* orthorhombic Cu$_{2}$LaBS$_{4}$ in Ama2: HSE06 computed E$_{g}$ 2.28 eV
* rhombohedral VTiF$_{6}$ in R3: r2SCAN+U E$_{f}$ -3.33 eV atom⁻¹